Computed values

Q: What does r2SCAN meta-GGA give for TaSTe [F-43m] (lattice parameters set to HfSTe values)?
A: The mean nearest-neighbour (NN) spacing is 2.625 Å and the mean Ta-site bond distance (CN = 3) is 2.425 Å.

Q: What does HSE06 hybrid DFT give for SrRuFeO6 [P-31c] (-4.5% biaxial strain in the (0001) plane, other dimensions held)?
A: The mean nearest-neighbour (NN) spacing is 1.883 Å, the shortest Ru–neighbor distance in the first coordination shell is 1.897 Å and the first-shell Ru bond distance (max.) is 1.897 Å.

Q: What does DFT (PBEsol) give for zinc hexafluorozirconate [P-31c] (lattice parameters set to ZnTiF6 values)?
A: The mean nearest-neighbour (NN) spacing is 2.001 Å and the mean Zr-site bond distance (CN = 6) is 2.002 Å.

Task: estimate the r2SCAN meta-GGA result for NbV2W9 [Immm] (+1.8% shear strain between [010] and [001]).
Answer: mean nearest-neighbour (NN) spacing 2.684 Å, shortest W–neighbor distance in the first coordination shell 2.663 Å and first-shell W bond distance (max.) 3.208 Å